Calculated properties

AM05 gives TiPd3Zn2 (P4/mmm) (remark: doubtful: it includes the strain energy of another functional's geometry) an enthalpy of formation of -0.6 eV atom⁻¹.
DFT (PBEsol) gives VCo$_{3}$ (P6$_{3}$/mmc) an enthalpy of formation of -0.2 eV atom⁻¹.
hybrid DFT (HSE06) predicts that CaCo$_{2}$SiGe (I4mm) has an enthalpy of formation of -0.3 eV atom⁻¹.
DFT (r2SCAN) predicts that Al8PAs3Sb4 (R3m) has an enthalpy of formation of -0.4 eV atom⁻¹.
DFT (r2SCAN) predicts that Mg$_{4}$Au$_{3}$Bi (R$\bar{3}$m) has an enthalpy of formation of -0.5 eV atom⁻¹.
DFT (LDA) predicts that YHf$_{2}$Rh$_{3}$ (P4/mmm) (remark: doubtful: it includes the strain energy of another functional's geometry) has an enthalpy of formation of -0.8 eV atom⁻¹.
MS0 predicts that La$_{6}$AlCrO$_{2}$ (Fm$\bar{3}$m) has an enthalpy of formation of -1.2 eV atom⁻¹.
DFT (PBEsol) gives KTlI$_{2}$ (R$\bar{3}$m) an enthalpy of formation of -1.2 eV atom⁻¹.
DFT (LDA) gives CsKNiCl$_{5}$ (Imm2) an enthalpy of formation of -1.5 eV atom⁻¹.
MACE-MPA-0 (machine-learned potential) gives Sr2MgRhO6 (I4/m) (remark: not the ground state) an enthalpy of formation of -2.1 eV atom⁻¹.
PET-OMat-S (machine-learned potential) predicts that TaNb3Pt4Si4 (Pm) has an enthalpy of formation of -0.8 eV atom⁻¹.
DFT (PBEsol) gives Ta$_{5}$Nb$_{3}$N$_{8}$ (Amm2) an enthalpy of formation of -1.3 eV atom⁻¹.
DFT (PBEsol) gives Ba$_{3}$Pd$_{2}$Cu$_{2}$ (C2/m) an enthalpy of formation of -0.3 eV atom⁻¹.
vdW-DF-cx predicts that CsK$_{2}$Cr$_{3}$Te$_{6}$ (C2/m) (remark: doubtful: it includes the strain energy of another functional's geometry) has an enthalpy of formation of -0.5 eV atom⁻¹.
DFT (LDA) gives Hf$_{3}$Zr$_{3}$FeSn$_{2}$ (P$\bar{6}$2m) (remark: doubtful: it includes the strain energy of another functional's geometry) an enthalpy of formation of -0.4 eV atom⁻¹.
DFT (r2SCAN) gives Ta$_{2}$NbCN$_{2}$ (P3m1) an enthalpy of formation of -1.0 eV atom⁻¹.
r²SCAN+D3(BJ) gives HfTiSnS6 (Cm) an enthalpy of formation of -1.3 eV atom⁻¹.
SevenNet-0 (machine-learned potential) gives Co$_{4}$Cu (R$\bar{3}$m) an enthalpy of formation of 0.0 eV atom⁻¹.
DFT (PBEsol) predicts that Sc$_{5}$AsTe$_{5}$ (C2/m) has an enthalpy of formation of -1.3 eV atom⁻¹.
WC predicts that PbN3Br (Pnma) (remark: doubtful: it includes the strain energy of another functional's geometry) has an enthalpy of formation of -0.1 eV atom⁻¹.
DFT (LDA) gives a sheet of Ti2VSn2S10 (C2/m) (1 layer) (remark: doubtful: it includes the strain energy of another functional's geometry) an enthalpy of formation of -0.9 eV atom⁻¹.
MS1 predicts that SnSe$_{3}$ (P2$_{1}$/m) has an enthalpy of formation of -0.1 eV atom⁻¹.
rev-vdW-DF2 gives Mg$_{2}$AlGaS$_{5}$ (C2/m) an enthalpy of formation of -1.3 eV atom⁻¹.
DFT (PBEsol) gives CoNi$_{3}$Cu$_{3}$ (R3m) an enthalpy of formation of 0.0 eV atom⁻¹.